{"formula": "W4Mo2C3", "sg": "Cm", "xc": "MACE-MPA-0 (machine-learned potential)", "bulk modulus [GPa]": 360}